Computed values

Calculations on an N vacancy near the pseudomorphic Al0.5Ga0.5N/GaN(0001) interface (3.6 Å inside GaN from its N-polar (000-1) interface with Al0.5Ga0.5N (interface 2), bonded to 4 Ga) with hybrid DFT (HSE06) (remark: one site in one model; a metastable level; this method missed its lab check) yield a +2/+1 trap level above the Al0.5Ga0.5N valence band edge of 0.70 eV and a trap level (+2/+1) below EC of Al0.5Ga0.5N of 3.45 eV.